Relaxed structures from a DFT study of Cu on Si's site at the Si core of the Lomer edge dislocation in SiC (F-43m)

They can include metastable forms and reference structures, such as a clean host or a free molecule. Learned potentials proposed many of the starting structures, and made any amorphous part.

The defect in the dipole's cell (C280CuSi279, charge +1), relaxed in r2SCAN:
560
Lattice="15.3561 -15.482 -1.5404 15.3562 15.482 1.5401 0 0 12.3218" pbc="T T T"
Si 15.301 -13.827 0
C 13.91 -12.654 0.001
C 16.962 -12.731 0
Si 18.838 -9.454 0.001
Si 15.747 -9.402 0
Si 12.736 -9.319 0.001
Si 9.728 -9.206 0
C 20.437 -8.366 -0.003
C 14.277 -8.267 0
C 17.319 -8.318 -0.005
C 8.187 -8.191 0
C 11.269 -8.204 0.001
Si 6.646 -5.16 0
Si 9.726 -5.158 0
Si 12.736 -5.069 -0.001
Si 15.734 -4.992 -0.001
Si 18.823 -4.953 0
Si 21.965 -4.884 0
Si 25.116 -4.884 0.001
C 8.184 -4.171 -0.001
C 5.173 -4.057 0.001
C 11.195 -4.053 -0.001
C 14.166 -3.907 0
C 17.217 -3.864 0
C 20.339 -3.795 0
C 26.741 -3.795 0.001
C 23.54 -3.697 0
Si 7.036 -1.019 -0.045
Si 9.348 -1.018 -0.008
Si 4.124 -0.702 0.001
Si 12.206 -0.67 -0.001
Si 1.094 -0.597 0.002
Si 15.256 -0.582 0
Si 18.358 -0.517 0
Si 28.715 -0.522 0.001
Si 21.55 -0.366 0
Si 25.528 -0.368 0
C 5.792 0.312 0.059
C 15.059 -14.91 1.541
Si 14.068 -11.566 1.541
Si 17.118 -11.636 1.541
C 18.758 -10.568 1.54
C 15.662 -10.493 1.54
C 12.674 -10.373 1.541
Si 8.187 -7.18 1.541
Si 11.271 -7.183 1.541
Si 14.287 -7.197 1.54
Si 17.328 -7.199 1.539
Si 20.437 -7.21 1.539
Si 23.543 -7.212 1.54
C 6.64 -6.171 1.541
C 9.732 -6.169 1.541
C 12.777 -6.116 1.54
C 15.79 -6.088 1.539
C 18.869 -6.083 1.539
C 21.987 -6.043 1.54
Si 8.19 -3.158 1.526
Si 5.241 -3.01 1.532
Si 11.126 -3.007 1.536
Si 14.045 -2.821 1.54
Si 17.1 -2.761 1.54
Si 20.257 -2.67 1.54
Si 26.821 -2.671 1.541
Si 23.539 -2.541 1.541
C 6.762 -2.023 1.534
C 9.601 -2.032 1.533
C 3.906 -1.771 1.549
C 12.449 -1.755 1.539
C 15.468 -1.671 1.54
C 18.561 -1.614 1.54
C 28.517 -1.616 1.541
C 21.771 -1.483 1.54
C 25.309 -1.484 1.541
Si 10.156 1.437 1.539
Si 6.243 1.46 1.529
Si 3.031 1.585 1.54
Si 13.337 1.599 1.54
Si 16.423 1.662 1.54
Si 19.441 1.758 1.54
Si 27.641 1.756 1.54
Si 22.253 2.085 1.54
Si 24.83 2.084 1.54
C 8.197 2.407 1.532
C 4.775 2.65 1.548
C 11.604 2.659 1.54
C 14.769 2.759 1.541
C 17.819 2.831 1.541
C 20.701 3.049 1.54
C 26.383 3.049 1.54
C 23.542 3.323 1.54
Si 6.632 5.935 1.536
Si 9.766 5.951 1.543
Si 12.909 6.042 1.542
Si 15.987 6.086 1.541
Si 18.995 6.164 1.541
Si 22.002 6.276 1.541
C 8.191 7.104 1.54
C 11.305 7.133 1.545
C 14.421 7.179 1.542
C 17.457 7.22 1.541
C 20.462 7.278 1.541
Si 18.989 10.408 1.541
Si 12.903 10.53 1.542
Si 15.99 10.487 1.541
C 14.507 11.617 1.542
C 17.556 11.57 1.542
Si 15.305 -13.824 3.081
C 13.911 -12.654 3.081
C 16.964 -12.729 3.081
Si 15.744 -9.399 3.081
Si 18.827 -9.445 3.081
Si 12.734 -9.318 3.081
Si 9.727 -9.206 3.081
C 20.432 -8.361 3.081
C 14.274 -8.265 3.081
C 17.313 -8.31 3.081
C 8.186 -8.19 3.081
C 11.267 -8.202 3.082
Si 6.648 -5.154 3.078
Si 9.725 -5.15 3.076
Si 12.735 -5.068 3.079
Si 15.735 -4.993 3.08
Si 18.823 -4.954 3.081
Si 21.965 -4.885 3.081
Si 25.116 -4.884 3.081
C 8.18 -4.157 3.075
C 5.178 -4.048 3.079
C 11.195 -4.05 3.078
C 14.167 -3.907 3.08
C 17.218 -3.865 3.081
C 20.339 -3.796 3.081
C 26.742 -3.795 3.081
C 23.54 -3.697 3.081
Si 7.045 -1.024 3.079
Si 9.344 -1.029 3.08
Si 4.165 -0.681 3.079
Si 12.207 -0.675 3.081
Si 1.111 -0.59 3.081
Si 15.257 -0.584 3.081
Si 18.358 -0.517 3.081
Si 28.721 -0.52 3.081
Si 21.55 -0.366 3.081
Si 25.53 -0.368 3.081
C 5.889 0.378 3.079
C 10.487 0.38 3.08
C 2.79 0.511 3.081
C 13.584 0.516 3.081
C 16.669 0.576 3.081
C 19.763 0.672 3.081
C 27.32 0.671 3.081
C 22.724 1.068 3.08
C 24.359 1.068 3.081
Si 8.193 3.579 3.078
Si 4.907 3.764 3.086
Si 11.474 3.763 3.081
Si 14.612 3.851 3.081
Si 17.66 3.919 3.081
Si 20.609 4.1 3.081
Si 26.475 4.1 3.081
Si 23.542 4.287 3.081
C 6.598 4.777 3.079
C 9.782 4.781 3.081
C 12.975 4.922 3.081
C 16.07 4.995 3.081
C 19.056 5.11 3.081
C 22.014 5.272 3.081
C 25.072 5.272 3.081
Si 11.297 8.278 3.083
Si 14.404 8.288 3.082
Si 17.442 8.286 3.082
Si 20.458 8.297 3.081
C 9.74 9.442 3.081
C 12.862 9.406 3.083
C 15.94 9.398 3.082
C 18.953 9.366 3.082
Si 17.669 12.649 3.084
Si 14.62 12.717 3.082
C 16.25 13.804 3.083
C 15.059 -14.91 4.621
Si 14.068 -11.566 4.621
Si 17.118 -11.636 4.621
C 18.758 -10.568 4.621
C 15.661 -10.493 4.621
C 12.674 -10.373 4.621
Si 8.186 -7.178 4.62
Si 11.27 -7.179 4.621
Si 14.286 -7.196 4.621
Si 17.328 -7.199 4.622
Si 20.437 -7.21 4.622
Si 23.543 -7.212 4.622
C 6.641 -6.165 4.62
C 9.727 -6.161 4.621
C 12.776 -6.113 4.621
C 15.79 -6.087 4.622
C 18.869 -6.083 4.622
C 21.988 -6.043 4.622
Si 8.188 -3.161 4.62
Si 5.249 -3.008 4.62
Si 11.128 -3.01 4.621
Si 14.046 -2.822 4.621
Si 17.1 -2.762 4.621
Si 20.257 -2.67 4.621
Si 26.823 -2.671 4.621
Si 23.539 -2.541 4.621
C 6.768 -2.034 4.62
C 9.605 -2.04 4.621
C 3.923 -1.758 4.62
C 12.45 -1.757 4.621
C 15.469 -1.672 4.621
C 18.562 -1.614 4.621
C 28.521 -1.615 4.621
C 21.771 -1.483 4.621
C 25.31 -1.483 4.621
Si 10.154 1.436 4.621
Si 6.241 1.456 4.621
Si 3.041 1.595 4.621
Si 13.335 1.598 4.621
Si 16.422 1.662 4.621
Si 19.44 1.757 4.621
Si 27.643 1.756 4.621
Si 22.253 2.085 4.621
Si 24.83 2.084 4.621
C 8.182 2.408 4.622
C 4.777 2.655 4.621
C 11.601 2.657 4.621
C 14.767 2.759 4.621
C 17.818 2.831 4.621
C 20.701 3.049 4.621
C 26.384 3.048 4.621
C 23.543 3.322 4.621
Si 6.624 5.943 4.621
Si 9.755 5.943 4.622
Si 12.905 6.039 4.621
Si 15.985 6.086 4.621
Si 18.994 6.164 4.621
Si 22.002 6.276 4.621
C 8.187 7.105 4.621
C 11.299 7.127 4.621
C 14.418 7.177 4.621
C 17.456 7.22 4.621
C 20.462 7.279 4.621
Si 18.992 10.413 4.62
Si 12.905 10.531 4.622
Si 15.991 10.488 4.622
C 14.51 11.618 4.622
C 17.559 11.571 4.623
Si 15.301 -13.827 6.161
C 13.91 -12.654 6.161
C 16.962 -12.731 6.161
Si 18.837 -9.454 6.16
Si 15.747 -9.402 6.162
Si 12.735 -9.318 6.16
Si 9.727 -9.206 6.16
C 20.437 -8.367 6.165
C 14.277 -8.266 6.161
C 17.319 -8.318 6.166
C 8.187 -8.19 6.16
C 11.267 -8.202 6.16
Si 6.648 -5.154 6.163
Si 9.725 -5.15 6.165
Si 12.735 -5.068 6.162
Si 15.735 -4.992 6.162
Si 18.823 -4.953 6.162
Si 21.965 -4.884 6.162
Si 25.117 -4.884 6.161
C 8.18 -4.157 6.166
C 5.178 -4.049 6.162
C 11.195 -4.05 6.163
C 14.166 -3.907 6.162
C 17.217 -3.864 6.162
C 20.34 -3.795 6.161
C 26.742 -3.795 6.161
C 23.54 -3.697 6.161
Si 7.045 -1.024 6.162
Si 9.344 -1.029 6.162
Si 4.165 -0.681 6.162
Si 12.207 -0.675 6.161
Si 1.111 -0.59 6.161
Si 15.256 -0.584 6.161
Si 18.358 -0.517 6.161
Si 28.721 -0.521 6.161
Si 21.55 -0.366 6.161
Si 25.53 -0.368 6.161
C 5.888 0.377 6.162
C 10.487 0.38 6.162
C 2.79 0.511 6.16
C 13.583 0.516 6.161
C 16.669 0.576 6.161
C 19.763 0.672 6.161
C 27.32 0.671 6.161
C 22.724 1.068 6.161
C 24.359 1.067 6.161
Si 8.192 3.579 6.165
Si 4.907 3.764 6.156
Si 11.474 3.763 6.162
Si 14.612 3.851 6.161
Si 17.66 3.918 6.161
Si 20.609 4.1 6.161
Si 26.475 4.1 6.161
Si 23.542 4.287 6.161
C 6.597 4.777 6.163
C 9.781 4.78 6.162
C 12.975 4.922 6.161
C 16.07 4.994 6.161
C 19.056 5.11 6.161
C 22.014 5.271 6.161
C 25.072 5.271 6.161
Si 11.297 8.278 6.16
Si 14.404 8.287 6.161
Si 17.443 8.288 6.161
Si 20.459 8.299 6.161
C 9.74 9.442 6.161
C 12.862 9.406 6.16
C 15.941 9.398 6.161
C 18.956 9.37 6.161
Si 14.625 12.719 6.161
Si 17.68 12.656 6.161
C 16.259 13.808 6.161
C 15.046 -14.914 7.7
Si 14.069 -11.567 7.701
Si 17.119 -11.647 7.703
C 18.769 -10.591 7.714
C 15.665 -10.496 7.702
C 12.675 -10.373 7.701
Si 8.187 -7.18 7.7
Si 11.272 -7.183 7.701
Si 14.288 -7.197 7.702
Si 17.329 -7.199 7.703
Si 20.438 -7.21 7.703
Si 23.545 -7.212 7.702
C 6.64 -6.17 7.7
C 9.732 -6.169 7.701
C 12.777 -6.116 7.702
C 15.791 -6.087 7.702
C 18.87 -6.082 7.702
C 21.989 -6.043 7.702
Si 8.19 -3.159 7.714
Si 5.241 -3.01 7.709
Si 11.126 -3.007 7.705
Si 14.045 -2.821 7.702
Si 17.1 -2.761 7.702
Si 20.257 -2.669 7.701
Si 26.821 -2.672 7.701
Si 23.539 -2.541 7.701
C 6.762 -2.024 7.707
C 9.6 -2.032 7.709
C 3.905 -1.771 7.692
C 12.448 -1.754 7.703
C 15.468 -1.671 7.702
C 18.561 -1.614 7.701
C 28.517 -1.617 7.701
C 21.771 -1.483 7.701
C 25.309 -1.484 7.701
Si 10.156 1.437 7.704
Si 6.242 1.458 7.712
Si 3.031 1.584 7.702
Si 13.337 1.599 7.702
Si 16.423 1.662 7.702
Si 19.441 1.757 7.701
Si 27.641 1.755 7.701
Si 22.253 2.085 7.701
Si 24.83 2.084 7.701
C 8.196 2.407 7.71
C 4.775 2.65 7.694
C 11.604 2.659 7.702
C 14.769 2.759 7.702
C 17.819 2.831 7.701
C 20.701 3.049 7.701
C 26.383 3.048 7.701
C 23.543 3.322 7.701
Si 6.631 5.935 7.706
Si 9.766 5.951 7.7
Si 12.909 6.042 7.7
Si 15.987 6.086 7.701
Si 18.996 6.164 7.7
Si 22.003 6.276 7.7
C 8.191 7.104 7.703
C 11.306 7.133 7.698
C 14.421 7.179 7.7
C 17.458 7.221 7.7
C 20.463 7.279 7.7
Si 18.992 10.413 7.702
Si 12.905 10.53 7.701
Si 15.991 10.488 7.7
C 14.509 11.618 7.7
C 17.559 11.571 7.698
Si 15.292 -13.834 9.242
C 13.907 -12.654 9.241
C 16.951 -12.738 9.241
Si 18.838 -9.455 9.242
Si 15.749 -9.402 9.241
Si 12.736 -9.319 9.241
Si 9.728 -9.206 9.241
C 20.438 -8.366 9.242
C 14.278 -8.267 9.241
C 17.32 -8.317 9.241
C 8.187 -8.191 9.241
C 11.269 -8.204 9.241
Si 6.646 -5.16 9.241
Si 9.726 -5.158 9.241
Si 12.735 -5.069 9.242
Si 15.735 -4.991 9.242
Si 18.823 -4.953 9.242
Si 21.965 -4.884 9.242
Si 25.117 -4.884 9.242
C 8.185 -4.171 9.242
C 5.173 -4.057 9.24
C 11.195 -4.052 9.242
C 14.166 -3.907 9.242
C 17.217 -3.864 9.242
C 20.34 -3.795 9.242
C 26.741 -3.795 9.241
C 23.54 -3.697 9.242
Si 9.347 -1.017 9.25
Si 4.125 -0.702 9.239
Si 12.206 -0.67 9.243
Si 1.094 -0.597 9.24
Si 15.256 -0.582 9.242
Si 18.358 -0.517 9.242
Si 28.715 -0.523 9.241
Si 21.55 -0.366 9.242
Si 25.528 -0.368 9.241
C 5.79 0.312 9.182
C 10.488 0.391 9.248
C 2.756 0.494 9.238
C 13.586 0.518 9.243
C 16.67 0.576 9.242
C 19.764 0.672 9.242
C 27.315 0.67 9.241
C 22.723 1.068 9.241
C 24.358 1.068 9.241
Si 4.943 3.728 9.231
Si 11.49 3.768 9.243
Si 14.619 3.852 9.242
Si 17.663 3.919 9.241
Si 20.611 4.101 9.241
Si 26.476 4.1 9.241
Si 23.543 4.287 9.241
C 9.807 4.801 9.232
C 12.986 4.927 9.24
C 16.075 4.996 9.241
C 19.058 5.111 9.241
C 22.015 5.272 9.241
C 25.073 5.272 9.241
Si 11.298 8.278 9.241
Si 14.405 8.288 9.241
Si 17.443 8.286 9.24
Si 20.458 8.297 9.24
C 9.741 9.442 9.242
C 12.863 9.406 9.241
C 15.941 9.398 9.24
C 18.953 9.366 9.24
Si 17.669 12.648 9.238
Si 14.62 12.716 9.241
C 16.25 13.803 9.239
Si 7.035 -1.019 9.284
Si 8.249 3.577 9.261
C 6.617 4.757 9.252
C 15.046 -14.914 10.783
Si 14.069 -11.567 10.782
Si 17.119 -11.647 10.78
C 18.769 -10.591 10.769
C 15.665 -10.496 10.781
C 12.676 -10.374 10.782
Si 8.187 -7.181 10.782
Si 11.272 -7.185 10.782
Si 14.288 -7.197 10.782
Si 17.329 -7.199 10.78
Si 20.438 -7.21 10.781
Si 23.545 -7.212 10.781
C 6.64 -6.171 10.781
C 9.733 -6.171 10.782
C 12.778 -6.117 10.781
C 15.791 -6.087 10.781
C 18.87 -6.082 10.781
C 21.988 -6.043 10.782
Si 8.188 -3.175 10.781
Si 5.233 -3.024 10.781
Si 11.125 -3.01 10.782
Si 14.044 -2.821 10.782
Si 17.099 -2.761 10.782
Si 20.257 -2.669 10.782
Si 26.82 -2.672 10.782
Si 23.539 -2.541 10.782
C 6.759 -2.061 10.781
C 9.597 -2.038 10.782
C 3.904 -1.776 10.781
C 12.446 -1.755 10.782
C 15.467 -1.671 10.782
C 18.561 -1.614 10.782
C 28.514 -1.617 10.782
C 21.771 -1.483 10.782
C 25.308 -1.484 10.782
Cu 6.487 1.465 10.783
Si 10.166 1.484 10.782
Si 3.01 1.553 10.782
Si 13.344 1.607 10.782
Si 16.426 1.663 10.782
Si 19.442 1.758 10.782
Si 27.638 1.754 10.782
Si 22.254 2.085 10.782
Si 24.829 2.084 10.782
C 8.392 2.446 10.783
C 4.693 2.591 10.783
C 11.641 2.662 10.782
C 14.78 2.759 10.782
C 17.823 2.831 10.782
C 20.703 3.05 10.782
C 26.383 3.049 10.781
C 23.543 3.323 10.781
Si 6.632 5.935 10.782
Si 9.77 5.95 10.782
Si 12.912 6.042 10.782
Si 15.988 6.086 10.782
Si 18.996 6.164 10.781
Si 22.003 6.276 10.781
C 8.192 7.103 10.782
C 11.308 7.133 10.782
C 14.422 7.18 10.782
C 17.458 7.221 10.781
C 20.462 7.279 10.781
Si 18.99 10.408 10.78
Si 12.904 10.53 10.782
Si 15.99 10.487 10.781
C 14.507 11.617 10.781
C 17.556 11.569 10.78
C 10.489 0.39 12.316
C 2.756 0.494 12.326
C 13.586 0.518 12.321
C 16.67 0.576 12.322
C 19.764 0.672 12.322
C 27.315 0.67 12.322
C 22.723 1.068 12.322
C 24.358 1.068 12.322
Si 8.249 3.578 12.304
Si 4.942 3.728 12.332
Si 11.49 3.768 12.321
Si 14.619 3.853 12.322
Si 17.663 3.919 12.322
Si 20.61 4.101 12.322
Si 26.476 4.1 12.322
Si 23.543 4.287 12.322
C 6.617 4.758 12.312
C 9.807 4.802 12.333
C 12.986 4.927 12.324
C 16.075 4.996 12.322
C 19.057 5.111 12.322
C 22.014 5.272 12.322
C 25.073 5.272 12.322
Si 11.298 8.278 12.324
Si 14.405 8.288 12.323
Si 17.442 8.286 12.322
Si 20.458 8.297 12.322
C 9.741 9.442 12.322
C 12.863 9.406 12.323
C 15.941 9.398 12.322
C 18.952 9.366 12.322
Si 17.667 12.647 12.322
Si 14.618 12.715 12.322
C 16.247 13.801 12.322
